DFT results

Within a collision-limit estimate on r2SCAN-D4//PBE0-D3(BJ), the gas-phase reaction Rh(dmap)3 → Rh(dmap)2 + dmap (dmap: 1-dimethylamino-2-propoxo) (remark: not checked against measurements) is found to have a log10 of an upper bound on the high-pressure rate constant in s⁻¹ (200 °C) of 3.9, a log10 of an upper bound on the high-pressure rate constant in s⁻¹ (300 °C) of 7.2 and a log10 of an upper bound on the high-pressure rate constant in s⁻¹ (400 °C) of 9.5. Within a collision-limit estimate on r2SCAN-D4//PBE0-D3(BJ), the gas-phase reaction ScCp2(SH) → ScCp2 + SH (remark: not checked against measurements) is found to have a log10 of an upper bound on the high-pressure rate constant in s⁻¹ (200 °C) of -23.2, a log10 of an upper bound on the high-pressure rate constant in s⁻¹ (300 °C) of -16.1 and a log10 of an upper bound on the high-pressure rate constant in s⁻¹ (400 °C) of -11.0. the gas-phase reaction WF4 → WF3 + F was studied in a collision-limit estimate on CCSD(T)//PBE0-D3(BJ) (remark: not checked against measurements), where its log10 of an upper bound on the high-pressure rate constant in s⁻¹ (200 °C) equals -40.2, its log10 of an upper bound on the high-pressure rate constant in s⁻¹ (300 °C) equals -30.1 and its log10 of an upper bound on the high-pressure rate constant in s⁻¹ (400 °C) equals -23.1. Within a collision-limit estimate on PBE0-D3(BJ), the gas-phase reaction AlH(NMe2)2 → AlH(NMe2) + NMe2 (remark: not checked against measurements) is found to have a log10 of an upper bound on the high-pressure rate constant in s⁻¹ (200 °C) of -19.9, a log10 of an upper bound on the high-pressure rate constant in s⁻¹ (300 °C) of -13.0 and a log10 of an upper bound on the high-pressure rate constant in s⁻¹ (400 °C) of -8.1. Within a collision-limit estimate on ωB97M-V//PBE0-D3(BJ), the gas-phase reaction CuCp → Cu + Cp (remark: not checked against measurements) is found to have a log10 of an upper bound on the high-pressure rate constant in s⁻¹ (200 °C) of -8.4, a log10 of an upper bound on the high-pressure rate constant in s⁻¹ (300 °C) of -3.9 and a log10 of an upper bound on the high-pressure rate constant in s⁻¹ (400 °C) of -0.8. the gas-phase reaction Ti(NMe2)3(acac) → Ti(NMe2)2(acac) + NMe2 (acac: acetylacetonato) was studied in a collision-limit estimate on ωB97M-V//PBE0-D3(BJ) (remark: not checked against measurements), where its log10 of an upper bound on the high-pressure rate constant in s⁻¹ (200 °C) equals -8.1, its log10 of an upper bound on the high-pressure rate constant in s⁻¹ (300 °C) equals -3.2 and its log10 of an upper bound on the high-pressure rate constant in s⁻¹ (400 °C) equals 0.2. the gas-phase reaction P(OEt)3 → P(OEt)2 + OEt was studied in a collision-limit estimate on ωB97M(2)//PBE0-D3(BJ) (remark: not checked against measurements), where its log10 of an upper bound on the high-pressure rate constant in s⁻¹ (200 °C) equals -22.3, its log10 of an upper bound on the high-pressure rate constant in s⁻¹ (300 °C) equals -14.8 and its log10 of an upper bound on the high-pressure rate constant in s⁻¹ (400 °C) equals -9.4. the gas-phase reaction InMeCl2 → InMeCl + Cl was studied in a collision-limit estimate on PBE0-D3(BJ) (remark: not checked against measurements), where its log10 of an upper bound on the high-pressure rate constant in s⁻¹ (200 °C) equals -24.5, its log10 of an upper bound on the high-pressure rate constant in s⁻¹ (300 °C) equals -17.2 and its log10 of an upper bound on the high-pressure rate constant in s⁻¹ (400 °C) equals -12.1. the gas-phase reaction SbCl3(NMe3) → SbCl3 + NMe3 was studied in a collision-limit estimate on PBE0-D3(BJ) (remark: not checked against measurements), where its log10 of an upper bound on the high-pressure rate constant in s⁻¹ (200 °C) equals 11.5 and its log10 of an upper bound on the high-pressure rate constant in s⁻¹ (300 °C) equals 12.6. Within a collision-limit estimate on PBE0-D3(BJ), the gas-phase reaction W(CF3)Cl5 → WCl5 + CF3 (remark: not checked against measurements; spin-orbit coupling is treated only roughly) is found to have a log10 of an upper bound on the high-pressure rate constant in s⁻¹ (200 °C) of 11.1 and a log10 of an upper bound on the high-pressure rate constant in s⁻¹ (300 °C) of 12.5. Within a collision-limit estimate on CCSD(T)//PBE0-D3(BJ), the gas-phase reaction WF6(PMe3) → WF6 + PMe3 (remark: not checked against measurements; at the collision or kT/h limit) is found to have a log10 of an upper bound on the high-pressure rate constant in s⁻¹ (400 °C) of 13.1. Within a collision-limit estimate on CCSD(T)//PBE0-D3(BJ), the gas-phase reaction Ti(NCO)(NMe2)3 → Ti(NMe2)3 + NCO (remark: not checked against measurements) is found to have a log10 of an upper bound on the high-pressure rate constant in s⁻¹ (200 °C) of -36.1, a log10 of an upper bound on the high-pressure rate constant in s⁻¹ (300 °C) of -26.5 and a log10 of an upper bound on the high-pressure rate constant in s⁻¹ (400 °C) of -19.8. Within a collision-limit estimate on CCSD(T)//PBE0-D3(BJ), the gas-phase reaction SiH3I → SiH2I + H (remark: not checked against measurements) is found to have a log10 of an upper bound on the high-pressure rate constant in s⁻¹ (200 °C) of -24.2, a log10 of an upper bound on the high-pressure rate constant in s⁻¹ (300 °C) of -17.0 and a log10 of an upper bound on the high-pressure rate constant in s⁻¹ (400 °C) of -11.9. the gas-phase reaction HfCl4 → HfCl3 + Cl was studied in a collision-limit estimate on r2SCAN-D4//PBE0-D3(BJ) (remark: not checked against measurements), where its log10 of an upper bound on the high-pressure rate constant in s⁻¹ (200 °C) equals -38.4, its log10 of an upper bound on the high-pressure rate constant in s⁻¹ (300 °C) equals -28.7 and its log10 of an upper bound on the high-pressure rate constant in s⁻¹ (400 °C) equals -21.9. the gas-phase reaction PdCp(allyl) → Pd(allyl) + Cp was studied in a collision-limit estimate on PBE0-D3(BJ) (remark: not checked against measurements), where its log10 of an upper bound on the high-pressure rate constant in s⁻¹ (200 °C) equals -13.3, its log10 of an upper bound on the high-pressure rate constant in s⁻¹ (300 °C) equals -7.3 and its log10 of an upper bound on the high-pressure rate constant in s⁻¹ (400 °C) equals -3.2. Within a collision-limit estimate on ωB97M(2)//PBE0-D3(BJ), the gas-phase reaction GeCl2(NMe2)2 → GeCl2(NMe2) + NMe2 (remark: not checked against measurements) is found to have a log10 of an upper bound on the high-pressure rate constant in s⁻¹ (200 °C) of -13.5, a log10 of an upper bound on the high-pressure rate constant in s⁻¹ (300 °C) of -7.6 and a log10 of an upper bound on the high-pressure rate constant in s⁻¹ (400 °C) of -3.5. the gas-phase reaction Hf(tBu)(NMe2)3 → Hf(NMe2)3 + tBu was studied in a collision-limit estimate on ωB97M-V//PBE0-D3(BJ) (remark: not checked against measurements), where its log10 of an upper bound on the high-pressure rate constant in s⁻¹ (200 °C) equals -11.2, its log10 of an upper bound on the high-pressure rate constant in s⁻¹ (300 °C) equals -5.7 and its log10 of an upper bound on the high-pressure rate constant in s⁻¹ (400 °C) equals -1.9. Within a collision-limit estimate on CCSD(T)//PBE0-D3(BJ), the gas-phase reaction CuCp(CNMe) → CuCp + CNMe (CNMe: methyl isocyanide) (remark: not checked against measurements) is found to have a log10 of an upper bound on the high-pressure rate constant in s⁻¹ (200 °C) of -8.4, a log10 of an upper bound on the high-pressure rate constant in s⁻¹ (300 °C) of -3.9 and a log10 of an upper bound on the high-pressure rate constant in s⁻¹ (400 °C) of -0.8. the gas-phase reaction ScCl3(PH3) → ScCl3 + PH3 was studied in a collision-limit estimate on ωB97M-V//PBE0-D3(BJ) (remark: not checked against measurements), where its log10 of an upper bound on the high-pressure rate constant in s⁻¹ (200 °C) equals 7.6, its log10 of an upper bound on the high-pressure rate constant in s⁻¹ (300 °C) equals 9.3 and its log10 of an upper bound on the high-pressure rate constant in s⁻¹ (400 °C) equals 10.4. Within a collision-limit estimate on ωB97M-V//PBE0-D3(BJ), the gas-phase reaction Mo(OH)6 → Mo(OH)5 + OH (remark: not checked against measurements) is found to have a log10 of an upper bound on the high-pressure rate constant in s⁻¹ (200 °C) of -2.4, a log10 of an upper bound on the high-pressure rate constant in s⁻¹ (300 °C) of 1.3 and a log10 of an upper bound on the high-pressure rate constant in s⁻¹ (400 °C) of 4.0. Within a collision-limit estimate on PBE0-D3(BJ), the gas-phase reaction [V(OEt)4]2 → 2 V(OEt)4 (remark: not checked against measurements; a ground state's spin is unsure) is found to have a log10 of an upper bound on the high-pressure rate constant in s⁻¹ (200 °C) of 10.7 and a log10 of an upper bound on the high-pressure rate constant in s⁻¹ (300 °C) of 12.6. the gas-phase reaction SiMe3F → SiMe2F + Me was studied in a collision-limit estimate on ωB97M(2)//PBE0-D3(BJ) (remark: not checked against measurements), where its log10 of an upper bound on the high-pressure rate constant in s⁻¹ (200 °C) equals -25.6, its log10 of an upper bound on the high-pressure rate constant in s⁻¹ (300 °C) equals -17.8 and its log10 of an upper bound on the high-pressure rate constant in s⁻¹ (400 °C) equals -12.4. the gas-phase reaction SnH3 → SnH2 + H was studied in a collision-limit estimate on r2SCAN-D4//PBE0-D3(BJ) (remark: not checked against measurements), where its log10 of an upper bound on the high-pressure rate constant in s⁻¹ (200 °C) equals -7.8, its log10 of an upper bound on the high-pressure rate constant in s⁻¹ (300 °C) equals -3.7 and its log10 of an upper bound on the high-pressure rate constant in s⁻¹ (400 °C) equals -0.7. Within a collision-limit estimate on ωB97M-V//PBE0-D3(BJ), the gas-phase reaction Si(NMe2)3(OSiH3) → Si(NMe2)2(OSiH3) + NMe2 (remark: not checked against measurements) is found to have a log10 of an upper bound on the high-pressure rate constant in s⁻¹ (200 °C) of -26.9, a log10 of an upper bound on the high-pressure rate constant in s⁻¹ (300 °C) of -18.7 and a log10 of an upper bound on the high-pressure rate constant in s⁻¹ (400 °C) of -12.9.